Calculated properties

Task: estimate the MACE-MPA-0 (machine-learned potential) result for Zr<sub>2</sub>I<sub>4</sub>BrCl [Pm] (remark: doubtful: it includes the strain energy of another functional's geometry).
Answer: ZrI<sub>2</sub>Cl–ZrI<sub>2</sub>Br mixing energy (Amm2 endmembers as reference) 0.018 meV/atom